Calculated properties

When Zr2PbSiO8 in I-4m2 is calculated with HSE06@PBE, the computed E_g is 3.82 eV.
When Al2PAs in R3m (+2.4% biaxial strain in the (0001) plane) is calculated with GW (G0W0 from PBE), the computed smallest valence-to-conduction band gap at the same k-point is 2.585 eV.
When InAlO3 in R32 is calculated with PBE0, the computed E_g is 4.68 eV.
We ran HSE06@PBE on PbSi5N8 in Pm (using the GeSi5N8 cell parameters) and found that its computed smallest valence-to-conduction band gap at the same k-point is 3.166 eV.